First-principles data

alpha-cristobalite SiO2 in P41212, +2.4% biaxial strain in the (001) plane; non-SCC DFTB (tight binding); energy difference ΔE with respect to the unstrained lattice: 3.389 meV per atom; half-trace of the in-plane stress tensor (compression negative): 1.629 GPa
Co<sub>3</sub>PdNi<sub>3</sub> in R3, #146; LAK (remark: doubtful: it includes the strain energy of another functional's geometry); formation energy: 0.10 eV per atom